Computed values

When MnFePt2 (Pmmm) is calculated with r²SCAN (remark: doubtful: it includes the strain energy of another functional's geometry), the ΔHf is -0.54 eV atom⁻¹. We ran PBE on Ge1 Si1 (P3m1) and found that its ΔHf is 0.04 eV atom⁻¹. We ran PBEsol on Ba2 O6 Ti1 Zr1 (Fm-3m) and found that its ΔHf is -3.31 eV atom⁻¹. We ran PBEsol on Al3 Ga1 S6 (R-3) and found that its ΔHf is -0.96 eV atom⁻¹.